r2SCAN run on YMoB4 in Pbam finished: mean force-constant self-term for Y = 201 N/m, mean force-constant self-term for Mo = 395 N/m, mean force-constant self-term for B = 248 N/m
r2SCAN run on tau-boride Ni20Ti3B6 finished: mean force-constant self-term for Ti = 143 N/m, mean force-constant self-term for Ni = 188 N/m, mean force-constant self-term for B = 169 N/m